Simulation summary

| crystal | symmetry | functional | result |
|---|---|---|---|
| YZr5In6 | Immm, #71 | r²SCAN | Zr–In nearest-neighbor distance 3.09 Å; Y–In nearest-neighbor distance 3.19 Å |
| KLiBe2As2 | P-3m1, #164 | r²SCAN | Be–As nearest-neighbor distance 2.21 Å; Li–Be nearest-neighbor distance 2.83 Å; K–As nearest-neighbor distance 3.41 Å |
| Ti4ZnC2Sb | P-6m2, #187 | r²SCAN | Ti–C nearest-neighbor distance 2.13 Å; Ti–Zn nearest-neighbor distance 2.86 Å; Ti–Sb nearest-neighbor distance 2.89 Å |
| Mg3Ru2CuSn3 | P-62m, #189 | r²SCAN | Mg–Cu nearest-neighbor distance 2.60 Å; Mg–Ru nearest-neighbor distance 2.73 Å; Cu–Sn nearest-neighbor distance 2.82 Å |
| BiHfSbO6 | P-31c | r²SCAN | Sb–O nearest-neighbor distance 1.99 Å; Hf–O nearest-neighbor distance 2.09 Å; Bi–O nearest-neighbor distance 2.40 Å |
| Cs2RbAuF6 | Fm-3m, #225 | r²SCAN | Au–F nearest-neighbor distance 2.11 Å; Rb–F nearest-neighbor distance 2.63 Å; Cs–F nearest-neighbor distance 3.36 Å |
| Ba2ZrS4 | P2_1/m, #11 | r2SCAN+rVV10 | Zr–S nearest-neighbor distance 2.38 Å; Ba–S nearest-neighbor distance 3.14 Å |
| YFe3Ga2 | P6/mmm, #191 | r²SCAN | Fe–Ga nearest-neighbor distance 2.51 Å; Y–Ga nearest-neighbor distance 2.98 Å |
| Sc5Au4Al | P4/mmm, #123 | r²SCAN | Sc–Au nearest-neighbor distance 2.87 Å; Sc–Al nearest-neighbor distance 2.95 Å |
| Sc4Ni2PdAu | R-3m, #166 | r²SCAN | Sc–Ni nearest-neighbor distance 2.74 Å; Sc–Pd nearest-neighbor distance 2.78 Å; Sc–Au nearest-neighbor distance 2.83 Å |
| Ca2Zn4InGe3 | P-4m2, #115 | r²SCAN | Zn–Ge nearest-neighbor distance 2.41 Å; Zn–In nearest-neighbor distance 2.67 Å; Ca–Ge nearest-neighbor distance 3.23 Å |
| W5MnIr6 | Immm, #71 | r²SCAN | W–Ir nearest-neighbor distance 2.71 Å; shortest W–W distance 2.73 Å; Mn–Ir nearest-neighbor distance 2.74 Å |
| CaMg2Au6 | Immm, #71 | r²SCAN | shortest Au–Au distance 2.68 Å; Mg–Au nearest-neighbor distance 2.87 Å; Ca–Au nearest-neighbor distance 3.00 Å |
| Hf2Ta2Ir | I4/mmm, #139 | r²SCAN | shortest Ta–Ta distance 2.80 Å; Hf–Ir nearest-neighbor distance 2.84 Å |
| PtAsS4 | C2/m, #12 | r2SCAN+rVV10 | Pt–S nearest-neighbor distance 2.38 Å; As–S nearest-neighbor distance 2.47 Å |
| Y2CoGa | P4/mmm, #123 | r²SCAN | Y–Co nearest-neighbor distance 2.97 Å; Y–Ga nearest-neighbor distance 3.09 Å |